First-principles data

Task: estimate the r2SCAN+rVV10 result for PbI2 [#51].
Answer: lowest zone-center optical phonon frequency 17 cm⁻¹, max. Gamma-point phonon frequency (incl. LO/TO splitting) 127 cm⁻¹ and smallest principal static dielectric constant 7.36

Q: What does r2SCAN+rVV10 give for Zn3MgLiP3 [#8]?
A: The lowest zone-center optical phonon frequency is 91 cm⁻¹, the max. Gamma-point phonon frequency (incl. LO/TO splitting) is 429 cm⁻¹ and the mean wavenumber of the polar vibrational modes is 186 cm⁻¹.

Q: What does r2SCAN+rVV10 give for AuK3Te2 [#167]?
A: The lowest zone-center optical phonon frequency is 40 cm⁻¹ and the max. Gamma-point phonon frequency (incl. LO/TO splitting) is 201 cm⁻¹.

Q: What does r²SCAN give for Bi2BaRb4 [#160]?
A: The lowest zone-center optical phonon frequency is 33 cm⁻¹ and the maximum zone-center phonon frequency without the nonanalytic correction is 94 cm⁻¹.

Task: estimate the r2SCAN+D4 result for NO2BrF6 [#12].
Answer: lowest zone-center optical phonon frequency 44 cm⁻¹ and max. Gamma-point phonon frequency (incl. LO/TO splitting) 2449 cm⁻¹

Task: estimate the r2SCAN+rVV10 result for CdAgTlSe2 [#119].
Answer: lowest zone-center optical phonon frequency 23 cm⁻¹ and maximum phonon frequency ω_max 184 cm⁻¹

Q: What does r2SCAN+rVV10 give for AcKPo2 [#141]?
A: The lowest zone-center optical phonon frequency is 31 cm⁻¹ and the maximum zone-center phonon frequency without the nonanalytic correction is 148 cm⁻¹.

Q: What does r2SCAN+rVV10 give for NaBeF3 [P212121]?
A: The lowest zone-center optical phonon frequency is 47 cm⁻¹ and the max. Gamma-point phonon frequency (incl. LO/TO splitting) is 1062 cm⁻¹.

Q: What does r2SCAN+rVV10 give for Hf3Rb2O7 [#10]?
A: The lowest zone-center optical phonon frequency is 37 cm⁻¹ and the max. Gamma-point phonon frequency (incl. LO/TO splitting) is 887 cm⁻¹.

Task: estimate the r2SCAN+rVV10 result for ordered K0.5Na0.5BeF3 [#1].
Answer: lowest zone-center optical phonon frequency 61 cm⁻¹ and max. Gamma-point phonon frequency (incl. LO/TO splitting) 1019 cm⁻¹

Q: What does r2SCAN+rVV10 give for ZnNaRbTe2 [#15]?
A: The lowest zone-center optical phonon frequency is 26 cm⁻¹ and the max. Gamma-point phonon frequency (incl. LO/TO splitting) is 206 cm⁻¹.

Q: What does r2SCAN+rVV10 give for KI2O5F [#8]?
A: The lowest zone-center optical phonon frequency is 44 cm⁻¹, the max. Gamma-point phonon frequency (incl. LO/TO splitting) is 871 cm⁻¹ and the mean wavenumber of the polar vibrational modes is 107 cm⁻¹.

Q: What does r²SCAN give for InLa3C [#221]?
A: The lowest zone-center optical phonon frequency is -257 cm⁻¹ and the maximum zone-center phonon frequency without the nonanalytic correction is 133 cm⁻¹.

Task: estimate the r2SCAN+rVV10 result for BaAu2P4 [Fddd].
Answer: lowest zone-center optical phonon frequency 23 cm⁻¹ and max. Gamma-point phonon frequency (incl. LO/TO splitting) 456 cm⁻¹

Task: estimate the r2SCAN+rVV10 result for Al2PdS4 [#87].
Answer: lowest zone-center optical phonon frequency 140 cm⁻¹ and max. Gamma-point phonon frequency (incl. LO/TO splitting) 505 cm⁻¹

Task: estimate the r2SCAN+rVV10 result for K4Po3 [#166].
Answer: lowest zone-center optical phonon frequency 24 cm⁻¹ and max. Gamma-point phonon frequency (incl. LO/TO splitting) 133 cm⁻¹